First-principles data

crystal & system & method & remark & result \\
\hline
MoO₂Br₂* dissociation into MoOBr₂* and O* on the Si-terminated (112) surface of tetragonal MoSi₂ with 6.5 preadsorbed Br atoms per nm² & surface cell area 1.24 nm² & harmonic transition-state theory on RPBE//rev-vdW-DF2 & the surface itself rearranges; it may split as it lands; the layer has a lower arrangement that the search missed; the saddle has no imaginary mode on a rigid slab; may be too fast, as any rise to the separated fragments isn't counted; the reactant is unbound in this method, so this means little & log10 k_fwd (s⁻¹) at 200 °C 2.0; log10 k_fwd (s⁻¹) at 300 °C 3.9; log10 k_fwd (s⁻¹) at 400 °C 5.2 \\
the reaction Rh(acac)3* → Rh(acac)2* + acac* on Rh(211) precovered with 5.6 O per nm² & 1.78 nm² cell, acac: acetylacetonate & RPBE//rev-vdW-DF2 & DFT didn't follow the whole path; the reactant is unbound in this method, so this means little & transition-state energy relative to the adsorbed reactant 1.52 eV \\